Simulation summary

tungsten dioxydiiodide (WO₂I₂) (space group Pnma) | r²SCAN+rVV10 | bulk modulus B 45 GPa